Calculated properties

DD-r2SCAN gives the point defect Os_Al in wurtzite aluminium nitride (in its lowest form at each charge) (remark: not checked against measurements) a lowest principal value of the elastic dipole (positive if it expands the crystal) (charge +1, Fermi level at the valence band top) of 4.5 eV, a middle principal value of the elastic dipole (positive if it expands the crystal) (charge +1, Fermi level at the valence band top) of 4.5 eV and a highest principal value of the elastic dipole (positive if it expands the crystal) (charge +1, Fermi level at the valence band top) of 6.0 eV.

r2SCAN+rVV10 on rescaled r2SCAN geometries gives hydrogen trapped by the tantalum vacancy in hexagonal tantalum diboride [P6/mmm] (H next to 1 B) (remark: not checked against measurements; the real crystal is probably full of vacancies, unlike this ideal one) a binding energy of interstitial H to the vacancy (positive if they attract, without zero-point energy) of 1.11 eV and a binding energy of interstitial H to the vacancy (positive if they attract, with zero-point energy from r2SCAN) of 1.13 eV.

transition-state theory on r2SCAN+rVV10 predicts that the reaction Si2H6(g) → SiH3* + SiH3* (dissociative adsorption) at the two atoms of one dimer (bare Si and bare Si) on otherwise H-covered Si(001)-2×1, with one Sn atom just under the site (2.36 nm² cell) (remark: this method missed its lab check on barriers) has a log10 of the rate of crossing the barrier in s⁻¹ (from the gas at 1 Torr, per free site, 400 °C) of 1.2, a log10 of the rate of crossing the barrier in s⁻¹ (from the gas at 1 Torr, per free site, 600 °C) of 1.5, a log10 of the rate of crossing the barrier in s⁻¹ (from the gas at 1 Torr, per free site, 800 °C) of 1.7, a log10 of the rate of crossing the barrier in s⁻¹ (from the gas at 1 Torr, per free site, 1000 °C) of 1.9, a log10 of the rate constant of crossing the barrier in s⁻¹ (from the adsorbed state, 400 °C) of 8.9 and a log10 of the rate constant of crossing the barrier in s⁻¹ (from the adsorbed state, 600 °C) of 9.8.

B2GP-PLYP-D3(BJ)//ωB97X-D3(BJ) gives gaseous CrI2 (name: chromium diiodide) (remark: not checked against measurements; an electronic state is unsure) a vertical ionization energy of 9.18 eV.

rev-vdW-DF2 predicts that bond scission in CH3* yielding CH2* + H* on hexagonal MoSi2(10-11) terminated by Si atoms has a C-H distance in the transition state (breaking bond) of 1.72 Å, a magnitude of the transition state's imaginary frequency (rigid slab) of 880 cm-1, a net Bader charge on the adsorbate in the transition state of -1.03 e and a zero-point correction to the forward barrier of -0.15 eV.

rev-vdW-DF2 with HSE06 band edges predicts that the point defect I_Se in orthorhombic GeAsSe [Pnna] (with the pure elements as reservoirs) (remark: not checked against measurements) has a formation energy with Fermi level in mid gap of 0.80 eV and a most stable charge with Fermi level in mid gap of 1 e.

scalar-relativistic PBE0 predicts that an isolated neutral Na–Zr atom pair (lowest electronic state found, relative to the separate atoms) (remark: not checked against measurements) has an interaction energy (1.8 Å apart) of 4.019 eV, an interaction energy (2 Å apart) of 1.915 eV, an interaction energy (2.2 Å apart) of 0.761 eV, an interaction energy (2.4 Å apart) of 0.069 eV, an interaction energy (2.6 Å apart) of -0.342 eV and an interaction energy (2.8 Å apart) of -0.565 eV.

scalar-relativistic r2SCAN gives an isolated neutral He–Bi atom pair (lowest electronic state found, relative to the separate atoms) (remark: not checked against measurements; lacks spin-orbit coupling, which matters here) an interaction energy (2 Å apart) of 1.545 eV, an interaction energy (2.2 Å apart) of 0.885 eV, an interaction energy (2.4 Å apart) of 0.507 eV, an interaction energy (2.6 Å apart) of 0.290 eV, an interaction energy (2.8 Å apart) of 0.165 eV and an interaction energy (3 Å apart) of 0.094 eV.

HSE06 (relaxed in HSE06) gives an O vacancy in amorphous Ga-Zn oxide (Ga:Zn = 5:1) (remark: a learned potential made the glass; not checked against measurements; only 4 of 32 sites gave a value; in r2SCAN it would probably ionise first at some sites) a standard deviation over sites of the lowest single-hop barrier (charge 0, the O about it rearrange, while its electrons stay on the same two metals) of 0.59 eV.

r2SCAN+rVV10 predicts that a vacuum-separated HfO2 (112) slab containing 8 cation planes and constructed from the tetragonal structure (space group P42/nmc) (indexed on a 3.6 × 3.6 × 5.2 Å cell, with 3 × (O replaced by 2 F) on each face per 36 Å² cell) (remark: not checked against measurements; the film left that phase as it relaxed, and what it became depends on the search) has a mean bond length of O bound to 3 cations (at the surface) of 2.05 Å and a mean Bader charge of O bound to 3 cations (at the surface) of -1.29 e.

transition-state theory on optB88-vdW//r2SCAN+rVV10 predicts that H2O adsorbed on a full inhibitor layer of butylphosphonic acid (bound by BuPO3H2 + OH* → PC4H10O3* + H2O; 0.7 per nm²) on methylated amorphous SiO2 with 2.8 Si-CH3/nm² and 1.4 OH/nm² (model of SiOCH) (1.45 nm² cell) (remark: r2SCAN+rVV10 missed its lab check on layers' densities and losses; one patch of a glass that a learned potential made; the slab may have a lower form) has a Arrhenius activation energy of molecular desorption (250 °C) of 0.40 eV, a log10 of the rate constant of molecular desorption in s⁻¹ (150 °C) of 11.0, a log10 of the rate constant of molecular desorption in s⁻¹ (250 °C) of 12.0, a log10 of the rate constant of molecular desorption in s⁻¹ (350 °C) of 12.6 and a log10 of the rate constant of molecular desorption in s⁻¹ (450 °C) of 13.0.

rev-vdW-DF2 with HSE06 band edges gives the point defect Cl_C in cubic carbon [Fd-3m] (with the pure elements as reservoirs) (remark: not checked against measurements) a formation energy with Fermi level in mid gap of 14.58 eV and a most stable charge with Fermi level in mid gap of 0.00 e.